monoclinic GeSi$_2$N$_4$ (Pm, No. 6), -2.4% biaxial strain parallel to (100) | DFT (PBEsol) (remark: doubtful) | m$_h$* (harmonic average over directions) 1.484 mₑ
YScAl2N4 (Pmm2), -3% uniaxial strain along [100] | DFT (PBEsol) | m$_h$* (harmonic average over directions) 0.411 mₑ | E$_{strain}$ 13.73 meV atom⁻¹ | axial stress under uniaxial loading (tensile positive) -13.87 GPa
rhombohedral SnSi$_7$C$_8$ (R3m, No. 160) | PBE+D3 | m$_h$* (harmonic average over directions) 0.617 mₑ
orthorhombic Sn$_2$SiGeO$_8$ (Pmmm, No. 47) | AM05 | m$_h$* (harmonic average over directions) 1.779 mₑ
MgZnSe2 (Cm) | DFT (PBEsol) | m$_h$* (harmonic average over directions) 0.364 mₑ
h-BN, under 1.5 GPa pressure | r²SCAN+rVV10 (remark: doubtful) | m$_h$* (harmonic average over directions) 0.952 mₑ
trigonal Zr$_2$HfO$_6$ (P-3m1, No. 164), under 7.5 GPa pressure | AM05 | m$_h$* (harmonic average over directions) 0.704 mₑ
CrSi2 (P6422) | DFT (PBE) | m$_h$* (harmonic average over directions) 1.107 mₑ [measured: hole mass = 5 m_e (C40, density-of-states, approximate)]
monoclinic ScAlSi$_2$O$_7$ (C2, No. 5), -0.75% biaxial strain parallel to (100) | DFT (PBE) | m$_h$* (harmonic average over directions) 2.442 mₑ | E$_{strain}$ 1.086 meV atom⁻¹ | direction-averaged in-plane stress σ$_{ip}$ (positive for tension) -1.880 GPa
SiO2 (P6422), -3.6% biaxial strain in the (11-20) plane | DFT (PBEsol) (remark: doubtful) | m$_h$* (harmonic average over directions) 2.491 mₑ
anatase TiO$_2$ | mBJ | m$_h$* (harmonic average over directions) 1.911 mₑ [measured: hole mass = 0.8 m_e (anatase, 298 K)]
tetragonal SnSi$_4$C$_5$ (I-4m2, No. 119) | GFN1-xTB (tight binding) | m$_h$* (harmonic average over directions) 0.787 mₑ | G$_H$ 119.7 GPa | polycrystalline Young's modulus (Hill) 298.4 GPa | elastic modulus C$_{11}$ 409.0 GPa | elastic modulus C$_{12}$ 57.38 GPa
orthorhombic CaHf$_2$O$_5$ (Cmcm, No. 63) | DFT (r2SCAN) (remark: doubtful) | m$_h$* (harmonic average over directions) 1.624 mₑ
InGaN2 (P3m1) | DFT-LDA | m$_h$* (harmonic average over directions) 0.150 mₑ
orthorhombic WMo$_3$S$_8$ (Imm2, No. 44), applied [100]–[001] shear of +1.8% | GFN1-xTB (tight binding) (remark: doubtful: it relaxed to a cell whose proportions differ from the given one's by over 8%) | m$_h$* (harmonic average over directions) 0.944 mₑ | E$_{strain}$ 1.077 meV atom⁻¹ | shear stress 1.095 GPa
Zn2SnSiO6 (R3) | DFT (PBE) | m$_h$* (harmonic average over directions) 2.865 mₑ